Calculated properties

| Crystal | Theory | Boundary energy [J/m²] |
|---|---|---|
| Σ3(111) GB in pure Mo | HSE06 (on a learned potential's structure, mesh ang: 24) | 2.375 |